Formula, Space group, System, Theory, Remark, Result
indium monophosphide, -, "native P interstitial, charge state +2, total spin 1/2, approximate point group C3v", hybrid DFT (HSE06), this charge is never the stable one, total spin population on the In atoms 0.14 electrons; total spin population on the P atoms 0.86 electrons
bixbyite In2O3, Ia-3, "N on O's site, charge +3, spin 1, about C1 symmetry", PBEsol on HSE06 geometries, -, total spin population on the In atoms 0.07 electrons; total spin population on the N atoms 1.12 electrons; total spin population on the O atoms 0.81 electrons
elemental silicon, -, "In-vacancy complex, spin-1 center with charge -1, near-D_3d configuration", hybrid DFT (HSE06), -, total spin population on the In atoms -0.02 electrons; total spin population on the Si atoms 2.02 electrons